Computed values

A (110)-oriented surface of AtFr (space group Pm-3m) (16.5 Å thick film) was studied in DFT (r2SCAN), where its surface energy per unit area equals 0.13 J m-2.

A (11-20)-oriented surface of Au4BaLa (space group P6/mmm) (4.8 Å thick film) was studied in r2SCAN+SOC (remark: doubtful: it includes the strain energy of another functional's geometry), where its surface energy per unit area equals 0.89 J m-2.

A (100)-oriented surface of Ag8Sc (space group I4/mmm) (8.6 Å thick film) was studied in optB88-vdW (remark: doubtful: it includes the strain energy of another functional's geometry), where its surface energy per unit area equals 1.08 J m-2.

A (100)-oriented surface of Ba6CaMg (space group I4/mmm) (9.5 Å thick film) was studied in hybrid DFT (HSE06) (remark: doubtful: it includes the strain energy of another functional's geometry), where its surface energy per unit area equals 0.32 J m-2.

Within PET-OMat-S (machine-learned potential), a (10-10)-oriented surface of Ag2BaPd (space group R-3m) (8.0 Å thick film) (remark: doubtful: the cells may differ in a second way, such as a distortion that only some of them made, so their differences needn't come from the stated change) is found to have a surface energy per unit area of 0.62 J m-2.

Within DFT (r2SCAN), a (111)-oriented surface of CHf2Ru6 (space group Fm-3m) (9.1 Å thick film) is found to have a surface energy per unit area of 2.71 J m-2.

A (010)-oriented surface of CMo2 (space group Pnnm) (7.8 Å thick film) was studied in optB88-vdW (remark: doubtful: it includes the strain energy of another functional's geometry), where its surface energy per unit area equals 3.18 J m-2.

Within hybrid DFT (HSE06), the (110) surface of Au4Ag3Sn2 (space group C2/m) (7.7 Å film) (remark: doubtful: it includes the strain energy of another functional's geometry) is found to have a surface energy per unit area of 0.71 J m-2.

Within SevenNet-0 (machine-learned potential), a (100)-oriented surface of CCr2Sc2Si2 (space group C2/m) (4.2 Å thick film) is found to have a surface energy per unit area of 2.57 J m-2.

A (110)-oriented surface of CHf3N4Zr2 (space group I4/mmm) (9.1 Å thick film) was studied in PET-OMAD-S (machine-learned potential), where its surface energy per unit area equals 1.48 J m-2.

Within r2SCAN+rVV10, a (010)-oriented surface of CoCu5Ti6 (space group Cmm2) (19.4 Å thick film) is found to have a surface energy per unit area of 2.05 J m-2.

The (100) surface of LaInOSe2 (space group P4/nmm) (8.2 Å film) was studied in DFT-PBEsol, where its surface energy per unit area equals 0.50 J m-2.

A (001)-oriented surface of Ca5Se4Te (space group I4/m) (6.0 Å thick film) was studied in DFT (r2SCAN), where its surface energy per unit area equals 0.39 J m-2.

Within DFT (r2SCAN), a (100)-oriented surface of Ag2Ga9Mg3 (space group C2/m) (12.0 Å thick film) is found to have a surface energy per unit area of 0.74 J m-2.

Within DFT-PBEsol, a (100)-oriented surface of Al5Ni2Ta (space group I4/mmm) (5.9 Å thick film) is found to have a surface energy per unit area of 1.93 J m-2.

Within vdW-DF-C09, the (10-10) surface of ScZr3Ru4 (space group R-3m) (6.6 Å film) (remark: doubtful: it includes the strain energy of another functional's geometry) is found to have a surface energy per unit area of 2.88 J m-2.

A (110)-oriented surface of InMgSc2 (space group Pmmm) (7.7 Å thick film) was studied in DFT-PBEsol, where its surface energy per unit area equals 1.18 J m-2.

Within HISS, a (101)-oriented surface of Fe2MnNi3 (space group P4/nmm) (9.9 Å thick film) (remark: doubtful: it includes the strain energy of another functional's geometry) is found to have a surface energy per unit area of 1.42 J m-2.

A (100)-oriented surface of Pb3SeTe2 (space group P4/nmm) (11.3 Å thick film) was studied in PET-OMAD-S (machine-learned potential), where its surface energy per unit area equals 0.41 J m-2.

Within DFT-PBEsol, a (11-20)-oriented surface of BaIrO6Sb (space group P312) (5.3 Å thick film) is found to have a surface energy per unit area of 0.82 J m-2.

A (11-20)-oriented surface of OSrTeZn (space group P6_3mc) (4.2 Å thick film) was studied in DFT (r2SCAN), where its surface energy per unit area equals 0.45 J m-2.

Within BEEF-vdW, a (001)-oriented surface of TiV3 (space group P4/nmm) (12.5 Å thick film) (remark: doubtful: it includes the strain energy of another functional's geometry) is found to have a surface energy per unit area of 1.46 J m-2.

Within DFT (r2SCAN), a (110)-oriented surface of HfIr2Zn (space group Fm-3m) (4.4 Å thick film) is found to have a surface energy per unit area of 2.07 J m-2.

A (100)-oriented surface of B2BaIrRh (space group I-4m2) (7.8 Å thick film) was studied in DFT (LDA) (remark: doubtful: it includes the strain energy of another functional's geometry), where its surface energy per unit area equals 1.75 J m-2.

Within PET-OMat-S (machine-learned potential), a (110)-oriented surface of Co2GeNi2Si3 (space group Fmm2) (11.0 Å thick film) is found to have a surface energy per unit area of 1.06 J m-2.

Within DFT (r2SCAN), the (11-20) surface of Ge5SSe3Te (space group R3m) (5.9 Å film) is found to have a surface energy per unit area of 0.32 J m-2.

A (10-10)-oriented surface of LaMgRu (space group P-62m) (12.5 Å thick film) was studied in DFT-PBEsol, where its surface energy per unit area equals 0.97 J m-2.

A (010)-oriented surface of CrRh2 (space group Cmcm) (13.7 Å thick film) was studied in DFT (r2SCAN), where its surface energy per unit area equals 3.02 J m-2.

A (110)-oriented surface of MgTi2Zr3 (space group P4/mmm) (6.4 Å thick film) was studied in hybrid DFT (HSE06) (remark: doubtful: it includes the strain energy of another functional's geometry), where its surface energy per unit area equals 1.62 J m-2.

Within SevenNet-0 (machine-learned potential), a (100)-oriented surface of Cu8P (space group I4/mmm) (7.6 Å thick film) is found to have a surface energy per unit area of 1.31 J m-2.

Within MACE-MPA-0 (machine-learned potential), a (110)-oriented surface of AlCo2Ir (space group P4/mmm) (9.2 Å thick film) is found to have a surface energy per unit area of 2.18 J m-2.

A (010)-oriented surface of Cl2FRb (space group Cm) (9.2 Å thick film) was studied in GAM (remark: doubtful: it includes the strain energy of another functional's geometry), where its surface energy per unit area equals 0.14 J m-2.